harmonic transition-state theory on rev-vdW-DF2 predicts that HBr* → Br* + H* on Br-precovered Mo(321) (7.2 Br atoms/nm²) (1.11 nm² surface supercell) (remark: this method missed its lab check on clean surfaces' barriers; any barrier to entering the layer is left out; the saddle is mainly another motion than the bond's breaking) has a log10 of the reactive sticking coefficient at 300 °C, neglecting site blocking by the layer of -0.8.
harmonic transition-state theory on r2SCAN+rVV10//rev-vdW-DF2 predicts that the decomposition of surface-bound BH3 to surface-bound BH2 and H on Ru(0001) with 11.8 coadsorbed O atoms per nm² (1.02 nm² surface supercell) (remark: the same calculation in rev-vdW-DF2 missed its lab check on clean surfaces' barriers; any barrier to entering the layer is left out) has a log10 of the reactive sticking coefficient at 300 °C, neglecting site blocking by the layer of 0.0.
harmonic transition-state theory on rev-vdW-DF2 gives the reaction AlH3(N(CH3)3)* → AlH3* + N(CH3)3* on Al-terminated Al3Ta(110) precovered with 7.2 Cl per nm² (1.4 nm² cell) (remark: this method missed its lab check on clean surfaces' barriers; the layer has a lower arrangement that the search missed; the surface itself rearranges; may include a further rebuilding of the surface; may be too fast, as any rise to the separated fragments isn't counted; further bonds break past the saddle) a log10 of the reactive sticking coefficient at 300 °C, neglecting site blocking by the layer of -1.2.
harmonic transition-state theory on RPBE//rev-vdW-DF2 gives the elementary step RhH(PF3)4* → RhH(PF3)3* + PF3* over Rh(111) in the presence of 5.7 preadsorbed NH species per nm² (1.57 nm² surface supercell) (remark: any barrier to entering the layer is left out; may be too fast, as any rise to the separated fragments isn't counted) a log10 of the reactive sticking coefficient at 300 °C, neglecting site blocking by the layer of -26.9.
harmonic transition-state theory on r2SCAN+rVV10//rev-vdW-DF2 predicts that the reaction Ni(iPr-dad)2* → Ni(CH3CH(CH3)NCHCHNC(CH3)CH3)(iPr-dad)* + H* on Ni/Si-terminated NiSi(111) precovered with 1.3 N(CH3)2 per nm² (1.54 nm² cell, iPr-dad: 1,4-diisopropyl-1,4-diazabutadiene) (remark: the same calculation in rev-vdW-DF2 missed its lab check on clean surfaces' barriers; any barrier to entering the layer is left out; may be too fast, as any rise to the separated fragments isn't counted) has a log10 of the reactive sticking coefficient at 300 °C, neglecting site blocking by the layer of 0.0.
harmonic transition-state theory on rev-vdW-DF2 predicts that the reaction IrCp(CO)2* → Ir(cyclo[CCHCHCHCH])(CO)2* + H* on Ir(211) precovered with 7.7 CO per nm² (1.82 nm² surface supercell) (remark: this method missed its lab check on clean surfaces' barriers; may be too fast, as any rise to the separated fragments isn't counted) has a log10 of the reactive sticking coefficient at 300 °C, neglecting site blocking by the layer of 0.0.
harmonic transition-state theory on r2SCAN+rVV10//rev-vdW-DF2 predicts that the dissociation of adsorbed SiH3N(CH3)2 into adsorbed N(CH3)2 and SiH3 on Si-terminated NbSi2(10-12) with 9.1 preadsorbed Cl atoms per nm² (1.53 nm² surface supercell) (remark: the same calculation in rev-vdW-DF2 missed its lab check on clean surfaces' barriers; the layer has a lower arrangement that the search missed; the surface itself rearranges; the layer rearranges into a higher form than its reference, and a lower one may exist; the search may have missed a lower arrangement of the layer; may include a further rebuilding of the surface; may be too fast, as any rise to the separated fragments isn't counted) has a log10 of the reactive sticking coefficient at 300 °C, neglecting site blocking by the layer of -14.1.
harmonic transition-state theory on RPBE//rev-vdW-DF2 predicts that the reaction Co(tmeda)Cl2* → Co(tmeda)Cl* + Cl* on Si-terminated CoSi2(111) precovered with 6.1 Co per nm² (1.49 nm² cell, tmeda: tetramethylethylenediamine) (remark: the saddle has no imaginary mode on a rigid slab; may be too fast, as any rise to the separated fragments isn't counted) has a base-10 logarithm of the reactive sticking coefficient at 300 °C of -3.5.
harmonic transition-state theory on RPBE//rev-vdW-DF2 predicts that the reaction Si2Cl6* → 2 SiCl3* on Si-terminated C54-TiSi2(111) precovered with 5.1 I per nm² (1.36 nm² cell) (remark: the surface itself rearranges; the barrier may be too low, as DFT didn't follow the whole path; may be too fast, as any rise to the separated fragments isn't counted) has a log10 of the reactive sticking coefficient at 300 °C, neglecting site blocking by the layer of -38.3.
harmonic transition-state theory on r2SCAN+rVV10//rev-vdW-DF2 predicts that the elementary step SiH3N(CH3)2* → SiH2N(CH3)2* + H* on the Si termination of tetragonal WSi2(112) at 8.0 nm⁻² Cl precoverage (1.24 nm² surface supercell) (remark: the same calculation in rev-vdW-DF2 missed its lab check on clean surfaces' barriers; the layer has a lower arrangement that the search missed; the surface itself rearranges; may include a further rebuilding of the surface; may be too fast, as any rise to the separated fragments isn't counted) has a log10 of the reactive sticking coefficient at 300 °C, neglecting site blocking by the layer of -15.2.
harmonic transition-state theory on rev-vdW-DF2 predicts that the reaction Cu(P(CH3)3)(acac)* → Cu(acac)* + P(CH3)3* on Al-terminated θ-CuAl2(001) precovered with 5.5 CH3 per nm² (1.83 nm² cell, acac: acetylacetonate) (remark: this method missed its lab check on clean surfaces' barriers; the saddle has no imaginary mode on a rigid slab; the surface itself rearranges; the layer rearranges into a higher form than its reference, and a lower one may exist; may be too fast, as any rise to the separated fragments isn't counted; further bonds break past the saddle) has a log10 of the reactive sticking coefficient at 300 °C, neglecting site blocking by the layer of 0.0.
harmonic transition-state theory on rev-vdW-DF2 predicts that the elementary step Si2H6* → SiH3SiH2* + H* on the Si termination of tetragonal MoSi2(112) at 6.5 nm⁻² Br precoverage (1.24 nm² surface supercell) (remark: this method missed its lab check on clean surfaces' barriers; the layer has a lower arrangement that the search missed; the surface itself rearranges) has a log10 of the reactive sticking coefficient at 300 °C, neglecting site blocking by the layer of -9.2.